Simulation summary

CsCl-type RuAl, -2% biaxial strain in the (001) plane
functional: MACE-MPA-0 (machine-learned potential)
remark: without LO-TO splitting
top optical phonon: 313 cm⁻¹